MgO (Fm-3m) (+3% biaxial strain in the (001) plane, other dimensions held) was studied in RPBE+D3, where its electron effective mass equals 0.33 m_e.
Within PBE+D3, rhombohedral Sb3AsSe3 (R3m) (+2.4% uniaxial strain along [1-100]) (remark: doubtful) is found to have an electron effective mass of 0.90 m_e.